Calculated properties

hydroxylated β-Ga2O3(010), with 5.8 terminal OH and 5.8 bridging OH per nm², reaction OH* + MeOH → OMe* + H2O (surface group's replacement), 1.37 nm² cell by transition-state theory on HSE06-D3(BJ)//r²SCAN+rVV10 (remark: not checked against measurements; the barrier may be largely the molecule's release from another site; the products lie above the transition state) → log10 k (s⁻¹) for barrier crossing from the adsorbed state, 300 °C 7.7, log10 k (s⁻¹) for barrier crossing from the adsorbed state, 400 °C 8.4